DFT results

Task: estimate the rev-vdW-DF2 result for Mo(CO)2(NO) adsorbed on the Mo(321) surface (remark: some starts fell apart, so it may be short-lived).
Answer: net adsorbate charge (Bader partitioning of the electron density) -3.39 e, ΔΦ upon adsorption (1 adsorbate per 1.11 nm²) 0.25 eV and highest harmonic wavenumber of the adsorbate 993 cm-1

Q: What does rev-vdW-DF2 give for the reaction NbH3Cp2(g) + 2 SiCl4(g) + 23/6 H2(g) → NbSi2(s) + CpH(g) + 5/3 CH3CCH(g) + 8 HCl(g) (remark: this method missed its lab check, putting depositions too far uphill)?
A: The reaction energy (electronic) is 7.54 eV, the ΔrG at 200 °C, pi = 1 bar for every gas is 4.37 eV, the ΔrG at 300 °C, pi = 1 bar for every gas is 3.69 eV and the ΔrG at 400 °C, pi = 1 bar for every gas is 3.03 eV.

Task: estimate the scalar-relativistic PBE0 result for the Al + Os system (two neutral atoms in free space) (lowest electronic state found, relative to the separate atoms) (remark: not checked against measurements).
Answer: interaction energy at a separation of 0.6 Å 780.0 eV, interaction energy at a separation of 0.7 Å 459.7 eV and interaction energy at a separation of 0.8 Å 283.8 eV

Q: What does HSE06-D3(BJ)//r2SCAN+rVV10 give for the reaction OctPO3H2 → C8H18O3P* + H* (by O-H scission, opening one of the surface's Si-O bonds; OctPO3H2 = octylphosphonic acid) on methylated a-SiO2 representing SiOCH, with surface densities of 2.8 nm⁻² for Si-CH3 and 1.4 nm⁻² for OH (2.90 nm² cell) (remark: r2SCAN+rVV10 missed its lab check on barriers; one patch of a glass that a learned potential made; the slab may have a lower form)?
A: The ETS − EIS, with the adsorbed state as initial state (IS) is 1.54 eV and the transition-state energy referenced to the reactants at infinite separation is -0.07 eV.

Task: estimate the transition-state theory on rev-vdW-DF2//r2SCAN+rVV10 result for the reaction HfCp(NMe2)3 → C11H22HfN3* + H* (by C-H scission; HfCp(NMe2)3 = (cyclopentadienyl)tris(dimethylamido)hafnium) at a full inhibitor layer of pyridine (bound by pyridine → C5H4N* + ½ H2; 4.7 per nm²), less one molecule per cell, on Cu(111) (clean surface) (1.48 nm² cell, gas at 10 Pa) (remark: not checked against measurements; a product has no bond to the surface, and might desorb; assumes that the H is carried off; with estimated vibrations).
Answer: base-10 logarithm of the per-site net rate in s⁻¹ at 150 °C, assuming no competing reactions -12.1, base-10 logarithm of the per-site net rate in s⁻¹ at 250 °C, assuming no competing reactions -10.3 and base-10 logarithm of the per-site net rate in s⁻¹ at 350 °C, assuming no competing reactions -9.0

Task: estimate the rev-vdW-DF2 result for SiHI adsorbed on Si/Ti-terminated Ti5Si3(0001) (remark: this method missed its lab check; the program warned about an electronic state).
Answer: reaction energy to form it from the gases SiH4, HI and H2 -2.80 eV

Q: What does rev-vdW-DF2 give for face-centered cubic Pd?
A: The maximum phonon frequency without LO-TO splitting is 222 cm-1, the zero-point energy is 0.027 eV/atom and the molar vibrational entropy at 298 K (per mole of formula units) is 36.2 J/(mol K).

Task: estimate the r2SCAN+rVV10 result for SiH4 adsorbed on the clean Ru(0001) surface (coverage 0.99 per nm², reacted: split into SiH (on Ru) and 3 × H (on Ru), 3 Si-H bonds opened).
Answer: total Bader charge of the atoms originally in the adsorbate -0.06 e and change in surface work function due to the adsorbate -0.22 eV

Task: estimate the r2SCAN-D4//ωB97X-D3(BJ) result for the dissociative (e,2e) reaction of gas-phase ScOCl leading to neutral ScO and the Cl⁺ ion (remark: not checked against measurements).
Answer: thermochemical threshold at 0 K 17.87 eV

Task: estimate the HSE06 result for one N atom replacing one O atom in amorphous In-Ga oxide (In:Ga atomic ratio 1:5) (at an O site originally bonded to Ga at 1.85 Å, Ga at 1.90 Å, Ga at 1.91 Å) (remark: a learned potential made the glass; not checked against measurements, and a related check on crystals missed; the RPA puts such levels lower in energy; one site in one model).
Answer: (-/+) defect level below the bottom of the conduction band 1.62 eV

Task: estimate the r2SCAN+rVV10 result for the reaction [C4H9O3P]H* + HfCl4 → [C4H9O3P]HfCl3* + HCl at a full inhibitor layer of butylphosphonic acid (bound by BuPO3H2 + OH* → PC4H10O3* + H2O; 3.4 per nm²), less one molecule per cell, on amorphous MoO3 with 4.1 OH per nm² (a model of molybdenum's native oxide) (1.46 nm² cell) (remark: not checked against measurements; one patch of a glass that a learned potential made; the reference layer relaxed to a lower form).
Answer: reaction energy from the separated reactants to the adsorbed products -1.19 eV

Task: estimate the HSE06 result for a single F-for-O substitution in an amorphous oxide with cation composition In:Ga:Zn = 3:2:1 (mean over 3 sites with 2 In + 2 Ga around the replaced O) (remark: a learned potential made the glass; not checked against measurements; some of its traps are shallow in r2SCAN, and may ionise in a larger cell).
Answer: (-/+) defect level below the bottom of the conduction band -0.74 eV